Task: estimate the r2SCAN meta-GGA result for interstitially incorporated Mo in amorphous Sc2O3 (charge state +1, E_F at midgap, averaged over the lowest-energy site of each cell) (remark: not checked against measurements; a learned potential made the glass; charge or spin leaves the guest in some cells).
Answer: dissolution energy relative to bulk Mo 2.49 eV and solution energy relative to a free molybdenum atom -3.12 eV